Calculated properties

When a surface Mo atom (bonded to O and 10 Mo, and to F of the adsorbate; 1.1 Å below the adsorbate-free surface's top heavy atom; one of 4 alike) beside reacted F2 (split into 2 × F (on Mo)) on Mo(110) with half a monolayer of O adsorbed at three-fold hollows in a (2×1) pattern (0.89 nm⁻² coverage) is calculated with r²SCAN ΔSCF on r²SCAN+rVV10 geometries (remark: its lab check passed, but had no case like this; other products may be lower), the BE(Mo 3d5/2) relative to the Fermi edge with single-line experimental calibration is 228.13 eV, the Mo 3d5/2 core-level shift with respect to the substrate line is 0.23 eV, the Mo 3d5/2 core-level shift excluding final-state screening, relative to the same line of the substrate is 0.36 eV and the final-state relaxation term in BE(Mo 3d5/2) − BE(substrate Mo 3d5/2) is -0.13 eV.